First-principles data

| compound | space group | case | functional | remark | result |
|---|---|---|---|---|---|
| MgAgZn | Imma | - | WC | - | density of states within about 0.2 eV of the Fermi level 0.261 states/eV per atom |
| rhombohedral LaAuO2 | No. 166 | +1.5% biaxial strain parallel to (0001), zero out-of-plane strain | GGA-PBEsol | - | lowest optical phonon at the zone centre (negative if imaginary) 80.83 cm⁻¹ |
| rhombohedral Sr4MgTe5 | No. 166 | - | HSE | doubtful: it includes the strain energy of another functional's geometry | formation energy -1.73 eV/atom |
| tetragonal CaHfV2O8 | No. 119 | - | GGA-PBEsol | - | electron effective mass 0.94 m_e |